Computed values

Zr3Ti3Sn2 (P-6m2, no. 187) | HSE06 hybrid DFT | computed electronic band gap: 0.00 eV
Sc2Ti2PSb (I4mm) | SevenNet-l3i5 (machine-learned potential) | isotropic shear modulus μ (Hill approximation): 41.31 GPa | E_VRH: 107.1 GPa | elastic stiffness c11: 130.7 GPa | elastic stiffness c12: 75.51 GPa | elastic stiffness c13: 55.70 GPa | elastic stiffness c33: 153.6 GPa
Al3Sc2In2N7 (I4/mmm) | HSE06 hybrid DFT | computed electronic band gap: 1.70 eV
Sn4Se5S3 (Pm) | rev-vdW-DF2 | computed lowest direct bandgap: 0.693 eV
Ag2CuSn2 (I4mm, no. 107) | vdW-DF-C09 (remark: doubtful: it includes the strain energy of another functional's geometry) | enthalpy of formation: 0.05 eV atom⁻¹
Sc6Cu2Ga3Sn (I4mm, no. 107) | MACE-MPA-0 (machine-learned potential) | enthalpy of formation: -0.49 eV atom⁻¹
LaLuSc2Se6 (P3m1, no. 156), -4.5% axial strain along [1-100] at fixed cross-section | DFT (PBEsol) | nearest-neighbor distance averaged over all atoms: 2.720 Å | smallest first-neighbour distance of lanthanum: 2.818 Å | first-shell La bond distance (max.): 3.346 Å
Pt6AlIn (P4/mmm), P4/mmm order with 67% unlike pairs | SG4 | volume per atom: 15.2 A^3/atom